Crystal	Symmetry	System	Functional	Strong optical absorption onset E_onset at 10 μm⁻¹ [eV]	Reflectance (589 nm) [%]	n at 589 nm	Absorption index k at 589 nm	n at 193 nm	Absorption index k at 193 nm
BeHg3S4	P-43m	at 2 GPa	PBEsol	2.116	30.11	3.363	0.460	2.164	1.603